{"compound": "tetragonal NbMo2(001)", "space_group": "I4/mmm", "system": "19.1 Å film", "method": "optPBE-vdW", "calculated band gap [eV]": 0.00}
{"compound": "hexagonal Ti2RuAl3", "space_group": "P6_3/mmc", "system": "neutral interstitial H, 36-atom cell", "method": "HSE06", "near-Fermi-level density of states (DOS, window half-width ≈ 0.4 eV) [states/eV per atom]": 0.565}